Computed values

compound, space group, system, functional, height relative to the unrelaxed step edge [angstrom], lateral position relative to the bulk-terminated step edge (lower-terrace side positive) [angstrom], nearest Cl–Cu separation [angstrom]
Cu, #225, "Cl adatom on the (111) surface, Cl in an fcc hollow at the {100}-microfaceted (A) step of unreconstructed (557), coordinated to 1 step-edge Cu and 2 terrace Cu, terrace width 12.4 Å, Cl spacing 7.6 Å along the step", GGA-PBEsol, 1.77, -1.33, 2.29